Calculated properties

At the LAK level, In5Cl9 [R-3c] (+1.2% biaxial strain in the (0001) plane) shows a mean electron mass of 0.63 electron masses. According to DFT (PBE), InGaLa2O6 [No. 123] has a mean electron mass of 0.70 electron masses. According to DFT (PBE), GaScO3 [No. 161] has a mean electron mass of 0.49 electron masses. At the DFT (PBE) level, M'-type TaLuO4 (+1% uniaxial strain along [010]) shows a mean electron mass of 2.00 electron masses. According to DFT (PBEsol), SnSi4Ge5 [No. 82] (+0.5% uniaxial strain along [001]) has a mean electron mass of 0.26 electron masses. According to DFT-LDA, TiHfCaBaO6 [No. 82] (at 7.5 GPa) has a mean electron mass of 2.01 electron masses. According to r2SCAN meta-GGA, Hf2SrCaO6 [No. 123] has a mean electron mass of 0.50 electron masses. According to PBEsol+D3(BJ), HgCdI4 [No. 115] has a mean electron mass of 0.19 electron masses. At the DFT (PBEsol) level, Sc4InN5 [Immm] (+1.5% biaxial strain in the (100) plane) (remark: doubtful: the differences between the cells may be largely numerical noise or rounding) shows a mean electron mass of 0.29 electron masses. According to SCAN, AlScN2 [No. 8] (-0.5% biaxial strain in the (010) plane) has a mean electron mass of 1.10 electron masses. According to r2SCAN meta-GGA, LuYO3 [No. 221] has a mean electron mass of 0.59 electron masses. At the SCAN level, a sheet of MoWSe4 (-1% biaxial strain in its plane) (remark: doubtful) shows a mean electron mass of 0.49 electron masses.